Simulation summary

When Cd4Zn2Se3STe2 in Cm is calculated with GGA-PBEsol, the alloy formation enthalpy from the P3m1 parent compounds Cd2ZnS2Te and Cd2ZnSe2Te is 7.984 meV atom⁻¹.